First-principles data

1. Nb2AsP (Imm2), Ge substituting for As, 11.1% Ge: AM05 electronic density of states near the Fermi level (within about 0.4 eV) 0.310 states/eV per atom
2. ZrMo2 Laves phase, Sc_{Zr}, 1 out of 8: r²SCAN electronic density of states near the Fermi level (within about 0.4 eV) 0.619 states/eV per atom
3. In5GaN3As3 (P31m): LDA electronic density of states near the Fermi level (within about 0.4 eV) 0.224 states/eV per atom
4. Hf2Zr2C3N (R-3m), Bi_{Hf}, 1 out of 8: r²SCAN electronic density of states near the Fermi level (within about 0.4 eV) 0.122 states/eV per atom
5. CdAl4 (R-3m), neutral Vac_{Cd}, supercell of 35 atoms: revPBE electronic density of states near the Fermi level (within about 0.4 eV) 0.378 states/eV per atom
6. Si3C (P3m1), neutral C_{Si} (site 3 of 9), supercell of 36 atoms: r²SCAN electronic density of states near the Fermi level (within about 0.4 eV) 0.172 states/eV per atom
7. Ga5N2P2As (R3m): PBE electronic density of states near the Fermi level (within about 0.4 eV) 0.064 states/eV per atom
8. HfTaC2 (R-3m), Sc_{Ta}, 14.3% Sc-doped: PBEsol electronic density of states near the Fermi level (within about 0.4 eV) 0.235 states/eV per atom
9. MoRuCoPtSi8 (P2/m): WC electronic density of states near the Fermi level (within about 0.4 eV) 0.400 states/eV per atom
10. GaAl3N3P (P3m1), neutral P_{Al} (next to 1 N), supercell of 32 atoms: PBE+D3(BJ) electronic density of states near the Fermi level (within about 0.4 eV) 0.035 states/eV per atom
11. ordered NiGe0.25Si0.75 (Amm2), Al_{Si} (6-fold site), 16.7% Al-doped: r²SCAN electronic density of states near the Fermi level (within about 0.4 eV) 0.216 states/eV per atom
12. MnCoPt3Ni3 (P4mm), Fe substituting for Pt (next to 4 Co, 4 Ni and 4 Pt), 16.7% Fe: PBE electronic density of states near the Fermi level (within about 0.4 eV) 1.037 states/eV per atom, spin polarization ratio near the Fermi energy -40.89 %, M_tot per cell 18.82 μ_B, largest on-site spin moment 3.518 μ_B
13. PdPtSn8 (C222): r²SCAN (remark: doubtful) electronic density of states near the Fermi level (within about 0.4 eV) 0.390 states/eV per atom
14. Zr2CN (P-3m1), neutral Vac_{Zr} (next to 3 C and 3 N), supercell of 36 atoms: SCAN electronic density of states near the Fermi level (within about 0.4 eV) 0.228 states/eV per atom
15. ThNi2P2 (P4/nmm): r²SCAN+rVV10 electronic density of states near the Fermi level (within about 0.4 eV) 0.390 states/eV per atom
16. ordered TiGaSn0.5Ge0.5 (P4mm): AM05 electronic density of states near the Fermi level (within about 0.4 eV) 0.582 states/eV per atom
17. ordered Sn0.125Ge0.875 (Amm2), neutral Vac_{Sn}, supercell of 32 atoms: revPBE electronic density of states near the Fermi level (within about 0.4 eV) 0.183 states/eV per atom
18. Ta3MoSe8 (P1): PBE+D3(BJ) (remark: doubtful) electronic density of states near the Fermi level (within about 0.4 eV) 0.565 states/eV per atom
19. ordered Hf0.75Ti0.25N (Pm-3m): r²SCAN electronic density of states near the Fermi level (within about 0.4 eV) 0.353 states/eV per atom
20. ordered W0.5Mo0.5C (Pmm2), neutral Vac_{W}, supercell of 32 atoms: PBEsol electronic density of states near the Fermi level (within about 0.4 eV) 0.310 states/eV per atom
21. TaNb2N3 (Amm2), Hf substituting for Ta, 1 in 5: PBEsol electronic density of states near the Fermi level (within about 0.4 eV) 0.232 states/eV per atom
22. Ti3Co3GeSi2 (P-62m): WC electronic density of states near the Fermi level (within about 0.4 eV) 0.715 states/eV per atom
23. NiSbS (P213): r²SCAN electronic density of states near the Fermi level (within about 0.4 eV) 0.453 states/eV per atom
24. ordered NbW0.5Mo0.5S4 (Pmm2): r²SCAN electronic density of states near the Fermi level (within about 0.4 eV) 0.367 states/eV per atom